compound & symmetry & method & remark & ΔE$_f$ [eV atom⁻¹] \\
\hline
Pu$_3$Cd & P4mm & rMS-RPBEl & doubtful: it includes the strain energy of another functional's geometry & -0.2 \\
Al$_2$GeSe & I-42d & optB88-vdW & - & -0.5 \\